Simulation summary

Compound	Symmetry	Case	Theory	Vacuum work function [eV]
orthorhombic Ho₅Os₂Te₂ (holmium osmium telluride)	No. 63	(001) facet	DFT-r2SCAN	3.18